MoF3 on Si-terminated tetragonal MoSi2(112) by detailed balance with unit sticking on RPBE//rev-vdW-DF2 (remark: the same calculation in rev-vdW-DF2 missed its lab check on binding energies) => log₁₀ of the desorption rate coefficient in s⁻¹ at 200 °C -6.0, log₁₀ of the desorption rate coefficient in s⁻¹ at 300 °C -1.8, log₁₀ of the desorption rate coefficient in s⁻¹ at 400 °C 1.2
Zn on Sn's site in free-standing monolayer 1T-SnSe2 by HSE06 (remark: a carrier spreads over the cell; such sites, shapes and spins missed their lab check) => M_tot (spin only, q = +1) 1 μB, shortest Zn–Se bond length, charge state +1 2.41 Å, Bader charge of the Zn atom in charge state +1 0.81 e
gas-phase reaction BiCl2(OEt) → BiCl2 + OEt by ωB97M-V//PBE0-D3(BJ) (remark: not checked against measurements) => reaction enthalpy for bond cleavage at 298 K 246.5 kJ mol⁻¹, Gibbs free energy of reaction at 298 K and 1 bar 191 kJ mol⁻¹, Gibbs free energy of reaction at 500 K and 1 bar 152 kJ mol⁻¹, Gibbs free energy of reaction at 700 K and 1 bar 112 kJ mol⁻¹
bare NiSi(010), in the setting Pnma, whose b is the shortest axis, C atom (bonded to 3 H and Zn, and to Ni of the surface) of intact adsorbed ZnMe2, coverage 0.89 per nm² by PBEsol ΔSCF on r²SCAN+rVV10 geometries (remark: not checked against measurements; the thin slab distorts; the surface is metastable, as it has a lower form; at best metastable, as a reacted form is lower) => core-level C 1s binding-energy shift (relative to C bonded to 3 H and Zn in gaseous ZnMe2, after adding the adsorbate-free surface's work function) -1.64 eV
bond-breaking step NH3* → NH2* + H* on fluorine-precovered iridium (111), 7.8 F nm⁻², 1.03 nm² cell by harmonic transition-state theory on rev-vdW-DF2 (remark: this method missed its lab check on clean surfaces' barriers) => log10 of the forward rate coefficient in s⁻¹ at 200 °C -6.9, log10 of the forward rate coefficient in s⁻¹ at 300 °C -3.3, log10 of the forward rate coefficient in s⁻¹ at 400 °C -0.8, lg(k_rev/s⁻¹) at 300 °C, site-normalised, unit coverages 6.1
OH-covered Cu2O(100) (5.6 bridging OH per nm²), a model for native Cu oxide, reaction Ta(NMe2)5 → Ta(NMe2)4* + NMe2* (with further changes of bonds; Ta(NMe2)5 = pentakis(dimethylamido)tantalum), 1.43 nm² cell, gas at 10 Pa by transition-state theory on optB88-vdW//r²SCAN+rVV10 (remark: r2SCAN+rVV10 missed its lab check on sticking probabilities; other bonds change too; the product can fall back, so it assumes a further step that takes 1 s; the saddle may be that of another motion; with estimated vibrations) => log10 of the net turnover frequency in s⁻¹ at 150 °C, neglecting competing reactions 3.0, log10 of the net turnover frequency in s⁻¹ at 250 °C, neglecting competing reactions 1.6, log10 of the net turnover frequency in s⁻¹ at 350 °C, neglecting competing reactions -0.7, log10 of the net turnover frequency in s⁻¹ at 450 °C, neglecting competing reactions -2.9
4H-SiC(0001) surface with each topmost Si atom terminated by one H atom, etch step (*C)3SiH + F(g) → (*C)3Si• + HF(g) (F• taking H), 0.98 nm² cell by HSE06-D3(BJ)//r²SCAN+rVV10 (remark: this method missed its lab check on barriers; a lower path may exist; no saddle was found; on the hexagonally stacked one of this polytype's two terraces; semilocal DFT tends to lower or remove radicals' barriers) => overall E_a (max. rise from any state to a later one, incl. desorption) 0.20 eV
In2O3 (cubic, Ia-3) with a substitutional Hf content of 9.5×10²⁰/cm³ (3.12% of In lattice sites), periodic array of neutral dopants, site beside 6 O, at the undoped r2SCAN lattice, site symmetry 2, no spin-orbit coupling by r2SCAN (remark: not checked against measurements; another form is close in energy, and other methods may prefer it) => penetration of the Fermi level into the conduction band of the impurity-free host with as many electrons in a uniform positive background 1.212 eV
amorphous In-Ga-Zn oxide (In:Ga:Zn = 1:4:1), O atom (bonded to 3 Ga; 2.94 Å from the defect) at an O vacancy holding one H (charge +1; as H on metal; the missing O was bonded to 3 Ga; nearest metals Ga at 1.8 Å, Ga at 2.0 Å, Ga at 2.2 Å, Ga at 3.1 Å and Zn at 3.1 Å) by r2SCAN (remark: not checked against measurements; a learned potential made the glass; without the cell's charged background, about 0.2 eV higher per unit of positive charge; with the core hole its sign may differ) => initial-state O 1s core-level binding energy shift relative to the O average in the defect-free film -0.03 eV, initial-state O 1s core-level binding energy shift relative to the same atom in the defect-free structure 0.02 eV
GaInO4Zn [No. 10], O self-interstitial adjacent to an Al-for-Ga substitution (O(i)–Al(Ga)), Ga and Zn ordered in rows, charge 0, Cs symmetry, local vibrational mode: the highest of 2, mainly a stretch of O-O by r2SCAN (remark: its lab check passed, but had no case like this) => ν_harm(¹⁸O) − ν_harm(¹⁶O) for isotopic substitution of the defect O -25.6 cm⁻¹, ν_harm(¹⁸O) − ν_harm(¹⁶O) for substitution of one oxygen atom 1.45 Å from the O of the defect -29.4 cm⁻¹
non-crystalline Ga-Zn oxide of metal composition Ga:Zn = 2:1, O vacancy holding one H (charge 0; as H on metal; the missing O was bonded to 2 Ga and 1 Zn; nearest metals Zn at 1.9 Å, Ga at 2.0 Å, Ga at 2.5 Å, Ga at 2.7 Å and Ga at 3.2 Å) by LAK on r²SCAN geometries (remark: not checked against measurements; a learned potential made the glass; this form is never the stable one in HSE06) => rms width of the whole ESR spectrum from In, Ga and H hyperfine coupling 136.3 mT, square root of the second central moment of the full EPR spectrum due to In, Ga and H hyperfine interactions without the nucleus contributing most 2.7 mT, participation ratio P of the spin distribution (~170-atom cell, whole cell = 1) 0.028
beta-Si3N4 [P63/m], C on Si's site next to interstitial H, charge -3, C1 symmetry, local vibrational mode: the 2nd highest of 3 found about its light atoms, a bend or wag of H across its bond to C by HSE06 at r²SCAN's lattice (remark: further local modes may be missing) => ν_harm 1436 cm⁻¹